Computed values

We ran PBE with spin-orbit coupling, by independent particles and with the shift to HSE06's gap on Cs2UO4 in I4/mmm, no. 139 (gap: HSE06, wavelength: 589, thickness: 500) and found that its electronic part of the relative permittivity at the IPA level with spin-orbit effects is 3.76.